Simulation summary

When C on Hf's site in monoclinic HfO2 (P21/c) (neutral, C relaxed off the site, like an interstitial beside a vacancy, 1e20 defects/cm³) is calculated with HSE06 (partly with r2SCAN force constants) + T-matrix and Boltzmann transport (remark: the same calculation in r2SCAN missed its lab check; the host's anharmonic force constants fit less well than usual), the mean phonon-defect scattering rate (1.5 THz) is 13 ns⁻¹, the mean phonon-defect scattering rate (2 THz) is 42 ns⁻¹, the mean phonon-defect scattering rate (3 THz) is 110 ns⁻¹, the mean phonon-defect scattering rate (4 THz) is 110 ns⁻¹, the mean phonon-defect scattering rate (6 THz) is 140 ns⁻¹ and the mean phonon-defect scattering rate (8 THz) is 140 ns⁻¹.

We ran HSE06 (partly with r2SCAN force constants) + T-matrix and Boltzmann transport on Sb on As's site in zinc-blende AlAs (F-43m) (neutral, 1e20 defects/cm³) (remark: the same calculation in r2SCAN missed its lab check) and found that its mean phonon-defect scattering rate (0.5 THz) is 0.0076 ns⁻¹, its mean phonon-defect scattering rate (1 THz) is 0.16 ns⁻¹, its mean phonon-defect scattering rate (1.5 THz) is 1.4 ns⁻¹, its mean phonon-defect scattering rate (2 THz) is 14 ns⁻¹, its mean phonon-defect scattering rate (3 THz) is 47 ns⁻¹ and its mean phonon-defect scattering rate (4 THz) is 31 ns⁻¹.

We ran PBEsol (partly with r2SCAN force constants) + T-matrix and Boltzmann transport on an iron interstitial in cubic BAs (#216) (charge state 0, 2 unpaired spins, defect concentration 1e20 cm⁻³) (remark: the same calculation in r2SCAN missed its lab check; leaves out scattering by the defect's spin or reorientation; from a small supercell, whose images affect the defect strongly) and found that its mean phonon-defect scattering rate (1.5 THz) is 0.27 ns⁻¹, its mean phonon-defect scattering rate (2 THz) is 0.97 ns⁻¹, its mean phonon-defect scattering rate (3 THz) is 8.0 ns⁻¹, its mean phonon-defect scattering rate (4 THz) is 57 ns⁻¹, its mean phonon-defect scattering rate (6 THz) is 95 ns⁻¹ and its mean phonon-defect scattering rate (8 THz) is 44 ns⁻¹.

We ran PBEsol (partly with r2SCAN force constants) + T-matrix and Boltzmann transport on a niobium atom occupying a magnesium lattice site in MgO (#225) (charge state 0, 3 unpaired spins, defect concentration 1e20 cm⁻³) (remark: the same calculation in r2SCAN missed its lab check; leaves out scattering by the defect's spin or reorientation) and found that its mean phonon-defect scattering rate (2 THz) is 1.1 ns⁻¹, its mean phonon-defect scattering rate (3 THz) is 6.4 ns⁻¹, its mean phonon-defect scattering rate (4 THz) is 27 ns⁻¹, its mean phonon-defect scattering rate (6 THz) is 170 ns⁻¹, its mean phonon-defect scattering rate (8 THz) is 67 ns⁻¹ and its mean phonon-defect scattering rate (12 THz) is 120 ns⁻¹.

We ran HSE06 (partly with r2SCAN force constants) + T-matrix and Boltzmann transport on S on O's site in bixbyite In2O3 (Ia-3) (neutral, 1e20 defects/cm³) (remark: the same calculation in r2SCAN missed its lab check) and found that its mean phonon-defect scattering rate (0.5 THz) is 0.021 ns⁻¹, its mean phonon-defect scattering rate (1 THz) is 0.33 ns⁻¹, its mean phonon-defect scattering rate (1.5 THz) is 1.9 ns⁻¹, its mean phonon-defect scattering rate (2 THz) is 9.1 ns⁻¹, its mean phonon-defect scattering rate (3 THz) is 55 ns⁻¹ and its mean phonon-defect scattering rate (4 THz) is 58 ns⁻¹.

When Cu on B's site in BN (F-43m) (charge -2, no free-carrier scattering, 1e20 defects/cm³) is calculated with HSE06 (partly with r2SCAN force constants) + T-matrix and Boltzmann transport (remark: the same calculation in r2SCAN missed its lab check on dopants that give free carriers; the defect's scattering is probably a little low; from a small supercell, whose images affect the defect strongly), the mean phonon-defect scattering rate (3 THz) is 0.73 ns⁻¹, the mean phonon-defect scattering rate (4 THz) is 3.8 ns⁻¹, the mean phonon-defect scattering rate (6 THz) is 370 ns⁻¹, the mean phonon-defect scattering rate (8 THz) is 120 ns⁻¹, the mean phonon-defect scattering rate (12 THz) is 61 ns⁻¹ and the mean phonon-defect scattering rate (16 THz) is 130 ns⁻¹.

We ran PBEsol (partly with r2SCAN force constants) + T-matrix and Boltzmann transport on F on C's site in C (Fd-3m) (charge +1, no free-carrier scattering, 1e20 defects/cm³) (remark: the same calculation in r2SCAN missed its lab check on dopants that give free carriers; from a small supercell, whose images affect the defect strongly) and found that its mean phonon-defect scattering rate (4 THz) is 0.73 ns⁻¹, its mean phonon-defect scattering rate (6 THz) is 54 ns⁻¹, its mean phonon-defect scattering rate (8 THz) is 100 ns⁻¹, its mean phonon-defect scattering rate (12 THz) is 42 ns⁻¹, its mean phonon-defect scattering rate (16 THz) is 110 ns⁻¹ and its mean phonon-defect scattering rate (24 THz) is 93 ns⁻¹.

When a rhodium atom occupying a carbon lattice site in 4H-SiC (#186) (4H, C(k) site, q = +1, defect concentration 1×10²⁰ cm⁻³, free-carrier scattering neglected) is calculated with PBEsol (partly with r2SCAN force constants) + T-matrix and Boltzmann transport (remark: the same calculation in r2SCAN missed its lab check on dopants that give free carriers; the defect's scattering is probably a little low; from a small supercell, whose images affect the defect strongly), the mean phonon-defect scattering rate (2 THz) is 7.1 ns⁻¹, the mean phonon-defect scattering rate (3 THz) is 36 ns⁻¹, the mean phonon-defect scattering rate (4 THz) is 460 ns⁻¹, the mean phonon-defect scattering rate (6 THz) is 64 ns⁻¹, the mean phonon-defect scattering rate (8 THz) is 130 ns⁻¹ and the mean phonon-defect scattering rate (12 THz) is 170 ns⁻¹.

We ran HSE06 (partly with r2SCAN force constants) + T-matrix and Boltzmann transport on a silicon atom occupying a gallium lattice site in zinc-blende GaP (#216) (charge +1, defect conc. 1E20 cm-3, w/o free-carrier scattering) (remark: the same calculation in r2SCAN missed its lab check on dopants that give free carriers; the defect's scattering is probably a little low) and found that its mean phonon-defect scattering rate (0.5 THz) is 0.0039 ns⁻¹, its mean phonon-defect scattering rate (1 THz) is 0.069 ns⁻¹, its mean phonon-defect scattering rate (1.5 THz) is 0.41 ns⁻¹, its mean phonon-defect scattering rate (2 THz) is 1.7 ns⁻¹ and its mean phonon-defect scattering rate (3 THz) is 18 ns⁻¹.

We ran r2SCAN + T-matrix and Boltzmann transport on La on Si's site in beta-Si3N4 (P63/m) (charge -1, La relaxed off the site, like an interstitial beside a vacancy, no free-carrier scattering, 1e20 defects/cm³) (remark: this method missed its lab check on dopants that give free carriers; the defect's scattering is probably a little low; this method makes the pure crystal's conductivity far too high) and found that its mean phonon-defect scattering rate (2 THz) is 19 ns⁻¹, its mean phonon-defect scattering rate (3 THz) is 120 ns⁻¹, its mean phonon-defect scattering rate (4 THz) is 63 ns⁻¹, its mean phonon-defect scattering rate (6 THz) is 170 ns⁻¹, its mean phonon-defect scattering rate (8 THz) is 240 ns⁻¹ and its mean phonon-defect scattering rate (12 THz) is 200 ns⁻¹.

When a phosphorus atom occupying a nitrogen lattice site in wurtzite InN (charge state 0, 1×10²⁰ defects per cm³) is calculated with r2SCAN + T-matrix and Boltzmann transport (remark: this method missed its lab check), the mean phonon-defect scattering rate (0.5 THz) is 0.0094 ns⁻¹, the mean phonon-defect scattering rate (1 THz) is 0.24 ns⁻¹, the mean phonon-defect scattering rate (1.5 THz) is 2.6 ns⁻¹, the mean phonon-defect scattering rate (2 THz) is 30 ns⁻¹, the mean phonon-defect scattering rate (3 THz) is 45 ns⁻¹ and the mean phonon-defect scattering rate (4 THz) is 34 ns⁻¹.

We ran r2SCAN + T-matrix and Boltzmann transport on S on As's site in zinc-blende InAs (F-43m) (charge +1, no free-carrier scattering, 1e20 defects/cm³) (remark: this method missed its lab check on dopants that give free carriers; the defect's scattering is probably a little low; the host's gap nearly or wholly closes in this functional) and found that its mean phonon-defect scattering rate (0.5 THz) is 0.013 ns⁻¹, its mean phonon-defect scattering rate (1 THz) is 0.49 ns⁻¹, its mean phonon-defect scattering rate (1.5 THz) is 10 ns⁻¹ and its mean phonon-defect scattering rate (2 THz) is 11 ns⁻¹.

When germanium on a lattice site in diamond cubic Si (#227) (charge state 0, 1×10²⁰ defects per cm³) is calculated with HSE06 (partly with r2SCAN force constants) + T-matrix and Boltzmann transport (remark: the same calculation in r2SCAN missed its lab check), the mean phonon-defect scattering rate (1 THz) is 0.072 ns⁻¹, the mean phonon-defect scattering rate (1.5 THz) is 0.45 ns⁻¹, the mean phonon-defect scattering rate (2 THz) is 2.0 ns⁻¹, the mean phonon-defect scattering rate (3 THz) is 53 ns⁻¹, the mean phonon-defect scattering rate (4 THz) is 89 ns⁻¹ and the mean phonon-defect scattering rate (6 THz) is 44 ns⁻¹.

We ran PBEsol (partly with r2SCAN force constants) + T-matrix and Boltzmann transport on a sulfur atom occupying an oxygen lattice site in beta-Ga$_2$O$_3$ (#12) (3-fold O site (2 Ga_oct neighbors), q = 0, n$_{def}$ = 1e20 cm⁻³) (remark: the same calculation in r2SCAN missed its lab check) and found that its mean phonon-defect scattering rate (1.5 THz) is 0.47 ns⁻¹, its mean phonon-defect scattering rate (2 THz) is 2.4 ns⁻¹, its mean phonon-defect scattering rate (3 THz) is 16 ns⁻¹, its mean phonon-defect scattering rate (4 THz) is 52 ns⁻¹ and its mean phonon-defect scattering rate (6 THz) is 51 ns⁻¹.

When the nitrogen monovacancy (V_N) in alpha-GaN (charge +3, defect conc. 1E20 cm-3, w/o free-carrier scattering) is calculated with r2SCAN + T-matrix and Boltzmann transport (remark: this method missed its lab check on dopants that give free carriers; the defect's scattering is probably a little low; a lower structure may have been missed; this charge state may not be the stable one), the mean phonon-defect scattering rate (1 THz) is 0.26 ns⁻¹, the mean phonon-defect scattering rate (1.5 THz) is 1.5 ns⁻¹, the mean phonon-defect scattering rate (2 THz) is 5.2 ns⁻¹, the mean phonon-defect scattering rate (3 THz) is 65 ns⁻¹, the mean phonon-defect scattering rate (4 THz) is 130 ns⁻¹ and the mean phonon-defect scattering rate (6 THz) is 78 ns⁻¹.

We ran PBEsol (partly with r2SCAN force constants) + T-matrix and Boltzmann transport on H on As's site in zinc-blende GaAs (F-43m) (charge +2, H relaxed off the site, no free-carrier scattering, 1e20 defects/cm³) (remark: the same calculation in r2SCAN missed its lab check on dopants that give free carriers; the defect's scattering is probably a little low; rough, as an atom is too loosely held to be harmonic) and found that its mean phonon-defect scattering rate (0.5 THz) is 1.4 ns⁻¹, its mean phonon-defect scattering rate (1 THz) is 61 ns⁻¹, its mean phonon-defect scattering rate (1.5 THz) is 140 ns⁻¹, its mean phonon-defect scattering rate (2 THz) is 100 ns⁻¹, its mean phonon-defect scattering rate (3 THz) is 86 ns⁻¹ and its mean phonon-defect scattering rate (4 THz) is 46 ns⁻¹.

We ran HSE06 (partly with r2SCAN force constants) + T-matrix and Boltzmann transport on an arsenic atom occupying an aluminum lattice site in corundum (Al$_2$O$_3$) (charge state -2, off-center As, free-carrier scattering neglected, defect concentration 1×10²⁰ cm⁻³) (remark: the same calculation in r2SCAN missed its lab check on dopants that give free carriers; the defect's scattering is probably a little low) and found that its mean phonon-defect scattering rate (2 THz) is 3.2 ns⁻¹, its mean phonon-defect scattering rate (3 THz) is 24 ns⁻¹, its mean phonon-defect scattering rate (4 THz) is 150 ns⁻¹, its mean phonon-defect scattering rate (6 THz) is 360 ns⁻¹, its mean phonon-defect scattering rate (8 THz) is 230 ns⁻¹ and its mean phonon-defect scattering rate (12 THz) is 260 ns⁻¹.

When O on Ge's site in diamond-cubic Ge (Fd-3m) (charge -1, 1 unpaired electron, O relaxed off the site, like an interstitial beside a vacancy, no free-carrier scattering, 1e20 defects/cm³) is calculated with HSE06 (partly with r2SCAN force constants) + T-matrix and Boltzmann transport (remark: the same calculation in r2SCAN missed its lab check on dopants that give free carriers; leaves out scattering by the defect's spin or reorientation; from a small supercell, whose images affect the defect strongly; rough, as an atom is too loosely held to be harmonic), the mean phonon-defect scattering rate (0.5 THz) is 0.24 ns⁻¹, the mean phonon-defect scattering rate (1 THz) is 5.3 ns⁻¹, the mean phonon-defect scattering rate (1.5 THz) is 120 ns⁻¹, the mean phonon-defect scattering rate (2 THz) is 120 ns⁻¹, the mean phonon-defect scattering rate (3 THz) is 100 ns⁻¹ and the mean phonon-defect scattering rate (4 THz) is 58 ns⁻¹.

We ran HSE06 (partly with r2SCAN force constants) + T-matrix and Boltzmann transport on a phosphorus atom occupying an oxygen lattice site in ZnInGaO$_4$ (#160) (ordered structure, O site coordinated by 3 Ga and 1 Zn, -1 charge state, electron-phonon scattering neglected, defect concentration 1×10²⁰ cm⁻³) (remark: the same calculation in r2SCAN missed its lab check on dopants that give free carriers; the defect's scattering is probably a little low; the real, disordered material conducts heat much less well) and found that its mean phonon-defect scattering rate (0.5 THz) is 0.13 ns⁻¹, its mean phonon-defect scattering rate (1 THz) is 3.6 ns⁻¹, its mean phonon-defect scattering rate (1.5 THz) is 76 ns⁻¹, its mean phonon-defect scattering rate (2 THz) is 170 ns⁻¹, its mean phonon-defect scattering rate (3 THz) is 75 ns⁻¹ and its mean phonon-defect scattering rate (4 THz) is 82 ns⁻¹.

We ran r2SCAN + T-matrix and Boltzmann transport on an oxygen atom occupying a phosphorus lattice site in zinc-blende InP (charge +1, defect conc. 1E20 cm-3, w/o free-carrier scattering) (remark: this method missed its lab check on dopants that give free carriers; the defect's scattering is probably a little low; the change in the bonds probably reaches beyond the atoms calculated) and found that its mean phonon-defect scattering rate (0.5 THz) is 0.0048 ns⁻¹, its mean phonon-defect scattering rate (1 THz) is 0.23 ns⁻¹, its mean phonon-defect scattering rate (1.5 THz) is 3.5 ns⁻¹, its mean phonon-defect scattering rate (2 THz) is 27 ns⁻¹ and its mean phonon-defect scattering rate (3 THz) is 27 ns⁻¹.

We ran r2SCAN + T-matrix and Boltzmann transport on a nitrogen atom occupying an oxygen lattice site in wurtzite BeO (#186) (charge-neutral paramagnetic centers with 1 unpaired electron, N$_{def}$ = 1×10^20 cm^-3) (remark: this method missed its lab check; leaves out scattering by the defect's spin or reorientation) and found that its mean phonon-defect scattering rate (3 THz) is 3.6 ns⁻¹, its mean phonon-defect scattering rate (4 THz) is 14 ns⁻¹, its mean phonon-defect scattering rate (6 THz) is 96 ns⁻¹, its mean phonon-defect scattering rate (8 THz) is 130 ns⁻¹, its mean phonon-defect scattering rate (12 THz) is 65 ns⁻¹ and its mean phonon-defect scattering rate (16 THz) is 58 ns⁻¹.

When In on Ga's site in zinc-blende GaSb (F-43m) (neutral, 1e20 defects/cm³) is calculated with HSE06 (partly with r2SCAN force constants) + T-matrix and Boltzmann transport (remark: the same calculation in r2SCAN missed its lab check), the mean phonon-defect scattering rate (0.5 THz) is 0.015 ns⁻¹, the mean phonon-defect scattering rate (1 THz) is 0.54 ns⁻¹, the mean phonon-defect scattering rate (1.5 THz) is 33 ns⁻¹, the mean phonon-defect scattering rate (2 THz) is 24 ns⁻¹ and the mean phonon-defect scattering rate (3 THz) is 1.9 ns⁻¹.

We ran HSE06 (partly with r2SCAN force constants) + T-matrix and Boltzmann transport on interstitial Mg in wurtzite AlN (P63mc) (charge +2, no free-carrier scattering, 1e20 defects/cm³) (remark: the same calculation in r2SCAN missed its lab check on dopants that give free carriers; the defect's scattering is probably a little low) and found that its mean phonon-defect scattering rate (2 THz) is 0.32 ns⁻¹, its mean phonon-defect scattering rate (3 THz) is 1.9 ns⁻¹, its mean phonon-defect scattering rate (4 THz) is 6.9 ns⁻¹, its mean phonon-defect scattering rate (6 THz) is 130 ns⁻¹, its mean phonon-defect scattering rate (8 THz) is 140 ns⁻¹ and its mean phonon-defect scattering rate (12 THz) is 200 ns⁻¹.

We ran HSE06 (partly with r2SCAN force constants) + T-matrix and Boltzmann transport on a lanthanum atom occupying a germanium lattice site in zinc-blende Ge$_{0.5}$Si$_{0.5}$ (1×10²⁰ cm⁻³ of off-center lanthanum in the -1 charge state, interstitial-like with an adjacent vacancy, ordered host model, no scattering by free electrons or holes) (remark: the same calculation in r2SCAN missed its lab check on dopants that give free carriers; from a small supercell, whose images affect the defect strongly; the real, disordered material conducts heat much less well; rough, as an atom is too loosely held to be harmonic) and found that its mean phonon-defect scattering rate (0.5 THz) is 0.22 ns⁻¹, its mean phonon-defect scattering rate (1 THz) is 150 ns⁻¹, its mean phonon-defect scattering rate (1.5 THz) is 180 ns⁻¹, its mean phonon-defect scattering rate (2 THz) is 170 ns⁻¹, its mean phonon-defect scattering rate (3 THz) is 160 ns⁻¹ and its mean phonon-defect scattering rate (4 THz) is 140 ns⁻¹.

When a gallium atom occupying a zinc lattice site in wurtzite ZnO (charge +1, defect conc. 1E20 cm-3, w/o free-carrier scattering) is calculated with PBEsol (partly with r2SCAN force constants) + T-matrix and Boltzmann transport (remark: the same calculation in r2SCAN missed its lab check on dopants that give free carriers; the defect's scattering is probably a little low; the longest shear waves are probably too slow), the mean phonon-defect scattering rate (0.5 THz) is 0.0080 ns⁻¹ and the mean phonon-defect scattering rate (1 THz) is 0.12 ns⁻¹.